BiLa8Sn5 (I-4) / DFT (r2SCAN) / electric field gradient V_zz at Bi: 17.5 ×10²¹ V/m² / asymmetry parameter η of the Bi EFG tensor: 0.00 / magnitude of the Bi quadrupole coupling constant: 178 MHz / highest ν_NQR(Bi): 29.7 MHz